Simulation summary

3R-MoS₂, 2D sheet, 3 monolayers | rVV10 (remark: doubtful) | electron affinity χ 4.5 eV [experimental value: MoS2 (P63/mmc): electron affinity = 4 eV]
CdZnTe2 [P3m1], (11-20) surface, 9.0 Å film | PBE | electron affinity χ 3.7 eV